Computed values

Zn_6/SiO2(101) (α-cristobalite, 2.4 OSiMe3 nm⁻², 2.4 OH nm⁻²), unreacted adsorbed state by GGA-PBEsol (remark: the same calculation in r2SCAN+rVV10 missed its lab check; may include a change of the surface itself; an atom lies within the surface; the flat form isn't level) -> energy of the heaped or upright form less the flat-lying form -0.38 eV
a 6-atom Re cluster on β-Si3N4(10-10) with 4.5 NH2 and 4.5 NH per nm², unreacted with the surface by HSE06+D3(BJ)//r²SCAN+rVV10 (remark: the same calculation in r2SCAN+rVV10 missed its lab check; may include a change of the surface itself) -> energy of the heaped or upright form less the flat-lying form -4.72 eV
adsorbed antimony cluster of 6 atoms on clean TaC(100), unreacted adsorbed state by RPBE (remark: the same calculation in r2SCAN+rVV10 missed its lab check) -> energy of the heaped or upright form less the flat-lying form 0.27 eV
a 4-atom Ta cluster on bare ZrN(100), unreacted with the surface by r²SCAN+rVV10 (remark: this method missed its lab check; the program warned about an electronic state) -> energy of the heaped or upright form less the flat-lying form 3.04 eV